Simulation summary

Q: What does PBEsol ΔSCF on r²SCAN+rVV10 geometries give for a C atom (in a molecule with no bond to the surface; bonded to 3 C and Ir) of intact adsorbed (1,5-cyclooctadiene)(ethylcyclopentadienyl)iridium on α-cristobalite SiO2(101) with 4.9 single silanols per nm² (coverage 0.61 per nm²) (remark: its lab check passed, but had no case like this)?
A: The BE(C 1s) relative to E$_{vac}$ of the surface prior to adsorption (single-line experimental calibration) is 290.51 eV.

Task: estimate the HSE06 ΔSCF on r²SCAN+rVV10 geometries result for a C atom (bonded to 3 H and C; one of 2 alike) of intact adsorbed Ru(EtCp)2 on fluorinated monoclinic HfO2(001), with 7.6 bridging F per nm² (coverage 0.95 per nm²) (remark: its lab check passed, but had no case like this; one of several forms of this termination; the surface is metastable, as it has a lower form).
Answer: BE(C 1s) relative to E$_{vac}$ of the surface prior to adsorption (single-line experimental calibration) 289.93 eV

Task: estimate the r²SCAN ΔSCF on r²SCAN+rVV10 geometries result for a C atom (in C2H6Al; bonded to 3 H and Al; one of 2 alike) of reacted AlMe3 (split into C2H6AlBr (with Br from the slab, with no bond to the surface) and CH3 (on Si)) on Si(100)-(2×1), with one Br on each dimer atom (coverage 0.85 per nm²) (remark: its lab check passed, but had no case like this; other products may be lower).
Answer: BE(C 1s) relative to E$_{vac}$ of the surface prior to adsorption (single-line experimental calibration) 288.66 eV

Task: estimate the PBEsol ΔSCF on r²SCAN+rVV10 geometries result for a surface C atom (bonded to 3 Si, and to C of the adsorbate; 0.1 Å above the adsorbate-free surface's top heavy atom) beside intact adsorbed aniline on bare 4H-SiC(11-20) (coverage 0.93 per nm²).
Answer: BE(C 1s) relative to E$_{vac}$ of the surface prior to adsorption (single-line experimental calibration) 289.46 eV and ΔBE(C 1s) vs. the substrate peak 1.36 eV

Q: What does HSE06 ΔSCF on r²SCAN+rVV10 geometries give for a C atom (in a molecule with no bond to the surface; bonded to 2 O and C) of intact adsorbed EtCOOH on β-Si3N4(0001) with 6.0 NH2 and 6.0 NH per nm² (coverage 0.67 per nm²) (remark: its lab check passed, but had no case like this; less sure, as electrons probably drifted into a level that the hole pulls down)?
A: The BE(C 1s) relative to E$_{vac}$ of the surface prior to adsorption (single-line experimental calibration) is 292.92 eV.

Task: estimate the r²SCAN ΔSCF on r²SCAN+rVV10 geometries result for a C atom (in C6H18N3Ti; bonded to 3 H and N; one of 6 alike) of the adsorbed product of the step O-H* + Ti(NMe2)4 → O-Ti(NMe2)3* + HNMe2 on monoclinic ZrO$_{2}$($\bar{1}$11) hydroxylated to 4.5 bridged OH groups/nm² (coverage = 0.75/nm2) (remark: its lab check passed, but had no case like this; the product may have lower forms).
Answer: BE(C 1s) relative to E$_{vac}$ of the surface prior to adsorption (single-line experimental calibration) 289.99 eV